First-principles data

- InGaZnO<sub>4</sub> (amorphous, low density, 5.24 g/cm³), In atom (bonded to 5 O; to 6 O without the defect; 2.66 Å from the defect) at an O vacancy (charge +2; the missing O was bonded to 2 In and 2 Zn; nearest metals In at 2.4 Å, Zn at 2.4 Å, Zn at 2.5 Å, In at 2.7 Å and Ga at 3.4 Å): HSE06 on r2SCAN geometries (remark: such values missed their lab check, which had only other elements; a learned potential made the glass) ¹¹⁵In C_Q 305 MHz